Q: What does G₀W₀@r2SCAN give for ordered Ti3Sn2W1.5Mo0.5O16 (P1)?
A: The theoretical G0W0 band gap is 3.70 eV.

Q: What does DFT (r2SCAN) give for CsGdOs4Si2As2 (P4/mmm)?
A: The theoretical density is 10.02 g/cm^3, the formation energy ΔEcp relative to the most competing phases is 127 meV atom⁻¹, the E_coh per atom is 5.72 eV/atom and the N(EF) is 0.29 per eV per atom.

Task: estimate the DFT (r2SCAN) result for Li4SrAl2N4 (P21/c).
Answer: cell volume per atom 10.6 Å³/atom

Task: estimate the DFT (r2SCAN) result for KCa4P2Br3 (R-3m).
Answer: theoretical density 2.92 g/cm^3, formation energy ΔEcp relative to the most competing phases 9 meV atom⁻¹ and E_coh per atom 3.83 eV/atom